DFT results

* NaC6 (R-3m), spin-orbit: if heavy: isotropic Eliashberg theory in r2SCAN superconducting temperature by isotropic Eliashberg theory 20.4 K
* Be4Au3Pd (Im-3m): isotropic Eliashberg theory in r2SCAN superconducting temperature by isotropic Eliashberg theory 2.9 K